First-principles data

According to r2SCAN, rhombohedral Hg5SSe4 (11-20) in R3m, No. 160 (4.3 Å thick film) (remark: doubtful: it includes the strain energy of another functional's geometry) has a surface energy of 0.15 J/m2.

According to EAM (force field), monoclinic AgAl (100) in P2/m, No. 10 (13.5 Å thick film) has a surface energy of 1.11 J/m2.

At the Stillinger-Weber (force field) level, cubic Hg4Te3Se in P-43m, No. 215 shows a shear modulus (Hill average) of 15.23 GPa, a Young's modulus (Hill average) of 41.01 GPa, a highest zone-centre vibration of the computed cell of 197.9 cm⁻¹, an energy of mixing from HgTe and HgSe in the F-43m structure of 5.745 meV/atom, a Poisson's ratio (Hill average) of 0.346 and a longitudinal speed of sound in a polycrystal of 2.820 km/s.

According to r2SCAN, w-aluminium nitride (10-10) (13.6 Å thick film) has an ionization potential of 5.80 eV. Measurements on AlN (P63mc) find an ionisation energy of 9.5 eV (air-exposed epitaxial film, unchanged after sputter and anneal, synchrotron ARUPS).